Calculated properties

With GGA-PBEsol, we obtain for Ni-site Pb in PdNiGe in P4/nmm, #129 (1 in every 8 substituted) a substitution energy of 4.38 eV.
With GGA-PBEsol, we obtain for Pb substituting for Ag in SrAu2Ag2 in I4/mmm (1 in 10) (remark: doubtful) a substitution energy of -0.01 eV.
With r²SCAN, we obtain for Si-site Ag in Ru₂Si in Pnma, #62 (1 in every 8 substituted) a substitution energy of 4.17 eV.
With r²SCAN, we obtain for S-site Cl (site 1 of 2) in Nb₂S in C2/m, #12 (1 in every 12 substituted) a substitution energy of 1.60 eV.
Calculations on Se-site Bi (next to 1 Ta and 2 W) in Ta₂NbWSe₈ in Pmm2, #25 (1 in every 16 substituted) with HSE (remark: doubtful: it includes the strain energy of another functional's geometry) yield a substitution energy of 2.21 eV.
With GGA-PBEsol, we obtain for Li-site Mg in ordered K₂.₅Li₀.₅Sb in R-3m, #166 (1 in every 4 substituted) (remark: doubtful) a substitution energy of 0.90 eV.
With GGA-PBEsol, we obtain for Ga-site Al in Sr₄GaSi₃ in Pmm2, #25 (1 in every 4 substituted) a substitution energy of 0.48 eV.
With r²SCAN+SOC, we obtain for W-site Re (next to 4 Mo and 4 W) in NbW₂Mo in F-43m, #216 (1 in every 16 substituted) a substitution energy of -0.29 eV.
With GGA-PBEsol, we obtain for Au-site Ti in A15 Ta₃Au in Pm-3n, #223 (1 in every 8 substituted) a substitution energy of -0.49 eV.
Calculations on Ca substituting for Sr in SrPtPd2As in C2/m (1 in 6) with GGA-PBEsol yield a substitution energy of -0.01 eV.
Calculations on Pt-site Co (next to 4 Al, 4 Ni and 4 Pt) in Pt₄Ni₃Al₂ in C2/m, #12 (1 in every 16 substituted) with HSE (remark: doubtful: it relaxed to a cell whose proportions differ from the given one's by over 8%) yield a substitution energy of -5.17 eV.
With HSE, we obtain for Si-site Sn (next to 2 Ge and 2 Si) in ordered Ge₀.₃₇₅Si₀.₆₂₅ in P-4m2, #115 (1 in every 20 substituted) a substitution energy of 0.46 eV.
Calculations on Ta-site Sc in tantalum disulphide in R-3m, #166 (1 in every 8 substituted) with PET-OMat-S (machine-learned potential) (remark: doubtful: it includes the strain energy of another functional's geometry) yield a substitution energy of -1.62 eV.
Calculations on As-site Bi (site 2 of 2) in Sc₅As₄Se in C2/m, #12 (1 in every 12 substituted) with AM05 (remark: doubtful: it includes the strain energy of another functional's geometry) yield a substitution energy of 1.99 eV.
Calculations on Bi-site Ge in α-LiBi (1 in every 16 substituted) with r²SCAN yield a substitution energy of 0.67 eV.
Calculations on In-site Hg (4-fold site) in MgLa₂Zn₄In₃ in C222, #21 (1 in every 9 substituted) with HSE yield a substitution energy of 0.30 eV.